DFT results

Task: estimate the HISS result for a regular Si-Si bond with added O near the interface of SiO2 on Si(001) (0.2 Å into the amorphous SiO2 from interface 2) (remark: one site in one model; not checked against measurements).
Answer: reaction energy ΔE for passivation with a reservoir of O2 molecules (Fermi level in the middle of the silicon band gap, negative when exothermic) -4.37 eV and reaction energy for defect + H2O → passivated defect + H2 (negative if exothermic), Fermi level at midgap of Si -1.61 eV